Pb2MgSe3 [Immm], +3% biaxial strain in the (001) plane / HSE / lattice constant a 4.268 Å / lattice constant b 6.220 Å / lattice constant c 12.46 Å / density 6.784 g/cm³ / mean distance to the nearest neighbour 2.890 Å / shortest distance from Se to its first shell of neighbours 2.796 Å
Sn2Ge2SeSTe2 [#6], at 2 GPa / HSE / lattice constant a 7.146 Å / lattice constant b 4.126 Å / lattice constant c 7.400 Å / density 6.021 g/cm³ / mean distance to the nearest neighbour 2.768 Å / shortest distance from Se to its first shell of neighbours 2.824 Å